We ran LAK + Landauer transport on O interstitial at the asymmetric Σ33 (-2 -13 5)/(-3 -3 2) grain boundary in bcc Mo (misorientation angle 33.6°) (stability rank 37 (of 90 sites, from the most stable down) by ML interatomic potential, 0.72 solute atoms per nm² of area) (remark: the same calculation in r2SCAN missed its lab check on pure metals' clean boundaries) and found that its change in specific resistance relative to the clean grain boundary is 0.113 fΩ m², its RA product is 0.999 fΩ m², its electron reflection coefficient R (mean), (-2 -13 5) side incidence is 54.2 %, its electron reflection coefficient R (mean), (-3 -3 2) side incidence is 53.7 % and its area-normalised Landauer conductance, G/A is 0.5400 ×10¹⁵ S/m². We ran PBEsol + Landauer transport on B-doped Σ5 (210)[001] symmetric tilt grain boundary in fcc Cu (interstitial occupancy, solute areal density of 7.0×10¹⁴ cm⁻²) (remark: the same calculation in r2SCAN missed its lab check on pure metals' clean boundaries; may not be converged) and found that its change in specific resistance relative to the clean grain boundary is 0.275 fΩ m², its RA product is 0.414 fΩ m², its mean electron reflection probability is 32.4 % and its area-normalised Landauer conductance, G/A is 0.7830 ×10¹⁵ S/m². We ran r2SCAN + Landauer transport on interstitial F at the (10 -6 -4 1)/(8 -6 -2 -9) asymmetric grain boundary (70°) of hcp Ru (stability rank 2 (of 79 sites, from the most stable down) by ML interatomic potential, 0.99 solute atoms per nm² of area) (remark: this method missed its lab check on pure metals' clean boundaries) and found that its change in specific resistance relative to the clean grain boundary is 0.145 fΩ m², its RA product is 0.905 fΩ m², its electron reflection coefficient R (mean), (10 -6 -4 1) side incidence is 56.2 %, its electron reflection coefficient R (mean), (8 -6 -2 -9) side incidence is 61.4 % and its area-normalised Landauer conductance, G/A is 0.6499 ×10¹⁵ S/m². We ran r2SCAN + Landauer transport on Ru_Al substitution at the Σ3 (112)[1-10] STGB in CsCl-type NiAl (1.24 solutes per nm² of boundary) (remark: this method missed its lab check on pure metals' clean boundaries; a lower, rearranged form isn't counted; may not be converged) and found that its change in specific resistance relative to the clean grain boundary is 0.171 fΩ m², its RA product is 0.462 fΩ m², its mean electron reflection probability is 32.6 % and its area-normalised Landauer conductance, G/A is 0.7056 ×10¹⁵ S/m².